At the a photodiode's simulation (drift-diffusion, with HSE06's gap and AMSET on r2SCAN's bands) level, Mg2As2O7 in C2 shows a photodiode 3 dB bandwidth of 2.95 GHz, a product of 3 dB bandwidth and QE of 2.95 GHz, a saturation photocurrent per unit area of 337.3 A/cm² and a photodiode quantum efficiency (QE) at 193 nm of 100 %.
At the r2SCAN level, Ag2FeI4 in I-42m shows a density of 4.95 g/cm3, a decomposition energy ΔEd (compound minus competing phases) of 27 meV per atom and an atomisation energy per atom of 2.52 eV per atom.
At the r2SCAN level, Sm2Pd3Si5 in Ibam, #72 shows an intrinsic resistivity at 300 K of 28 μΩ cm.
At the r2SCAN level, Ta2O5 in Pmmn, #59 shows a density of 7.59 g/cm3, a decomposition energy ΔEd (compound minus competing phases) of 14 meV per atom and an atomisation energy per atom of 7.38 eV per atom. Measurements on Ta2O5 (phase not stated) find a density of 8.2 g/cm³ (printed as specific gravity) and a cohesive energy of 7.16 eV per atom (atomization enthalpy at 298 K, from measured heats, thermochemical cycle).
At the r2SCAN level, BaPd4Ga6(10-10) surface in P-6m2, #187 shows a surface energy γ of 0.9 J m-2.
At the Boltzmann equation in r2SCAN+U, with Ca's mass set to 87.6 level, CaCu2O3 in Cmmm, #65 (temperature: 300, mass of: Ca, mass: 87.6) (remark: without scattering by spins) shows an average lattice thermal conductivity at 300 K (BTE, r2SCAN+U) with the atomic mass of one element changed of 5.16 W/(m·K), a lattice thermal conductivity along the most conductive direction at 300 K from the Boltzmann transport equation (r2SCAN+U, atomic mass of one element changed) of 6.81 W/(m·K), a smallest principal value of the lattice thermal conductivity tensor at 300 K from the Boltzmann transport equation with r²SCAN+U and a modified mass for one element of 3.92 W/(m·K), a κL,max/κL,min at 300 K with the mass of one element modified (r²SCAN+U, BTE) of 1.74, an isotopically pure κ_lat at 300 K (orientational average, phonon BTE, r²SCAN+U, mass substitution on one element) of 5.19 W/(m·K) and a κ_lat(300 K) along the a axis from the BTE with r2SCAN+U force constants and mass substitution on one element of 6.81 W/(m·K).
According to r2SCAN, Ba5Pt2Au2 in Cmce, #64 has an average volume per atom of 34 Å^3/atom.
At the r2SCAN level, FeRh3Al4(104) surface in P4/mmm, #123 shows a surface energy γ of 2.1 J m-2.
According to r2SCAN, CuAl5S8 in P-42m, #111 has a high-frequency dielectric constant ε∞ (r2SCAN) of 5.00.
At the r2SCAN level, CaAuP in P63/mmc shows a compression modulus of 78 GPa.
At the Ziman's formula (on r2SCAN's electron-phonon coupling, with PBEsol's spin-orbit correction) level, Sn4P3 in R-3m, #166 shows a phonon-limited TCR at 300 K (r2SCAN, including any SOC correction) of 0.366 % per K.
According to r2SCAN, CuRh2Se4 in Fd-3m, #227 has a vF (rms) of 1.85 10⁵ m/s, a plasma frequency along the a axis of 1.91 eV, a plasma frequency ωp along b of 1.91 eV and an intraband plasma frequency for c-axis polarisation of 1.91 eV.